compound; case; functional; remark; result
orthorhombic Si2N2O; Fe hopping between interstitial positions, 2+ charge state, unpaired electrons: 4; RPA+ on HSE06's orbitals; this method missed its lab check; migration barrier (along [0 0 1]) 0.74 eV
rhombohedral YOF; vacancy-assisted diffusion of substitutional Sn on Y sites, 2- charge state; DFT (r2SCAN); this method missed its lab check; migration barrier (within the (0 0 1) plane) 3.24 eV